First-principles data

| crystal | space group | theory | elastic tensor component C13 [GPa] | elastic tensor component C33 [GPa] | elastic tensor component C44 [GPa] | ν (Hill average) | longitudinal acoustic velocity (polycrystalline average) [km/s] | shear sound speed (polycrystalline) [km/s] |
|---|---|---|---|---|---|---|---|---|
| NbTiHfGe | P4mm | PBEsol | 103.6 | 225.6 | 74.29 | 0.334 | 4.743 | 2.366 |